hybrid DFT (HSE06) gives SrAs2Se2S2 [P1, no. 1] a ΔHf of -0.71 eV atom⁻¹.

evGW0@r2SCAN gives Al2GaIn3As5P [Cm, no. 8] a calculated energy gap of 1.56 eV.